HSE06 hybrid DFT predicts that a substitutional Au impurity at the Al site (AuAl) in corundum (aluminum oxide) (charge +1, spin 1/2, about C1 symmetry, nucleus: O with 3 Al at 1.82 to 1.95 Å and 1 Au at 2.10 Å, 2.1 Å from the atom with the most spin) has a l = 1 component of the spin population in the atom's PAW sphere of 0.186 electrons.
HSE06 hybrid DFT predicts that Zr on Hf's site next to a vacancy of O in monoclinic HfO2 in P21/c (charge +1, spin 1/2, on the O site with 3 Hf at a mean 2.08 Å, about C1 symmetry, nucleus: O with 4 Hf at 2.11 to 2.31 Å, 4.39 Å from the atom with the most spin) has a l = 1 component of the spin population in the atom's PAW sphere of 0.015 electrons.
HSE06 hybrid DFT predicts that a substitutional Sc impurity at the Zr site next to a substitutional Sc impurity at the Zr site (ScZr–ScZr) in monoclinic zirconium dioxide in P2₁/c, #14 (charge -1, spin 1/2, about C1 symmetry, nucleus: O with 3 Zr at 2.05 to 2.20 Å, 2.72 Å from the atom with the most spin) (remark: this charge is never the stable one) has a l = 1 component of the spin population in the atom's PAW sphere of 0.042 electrons.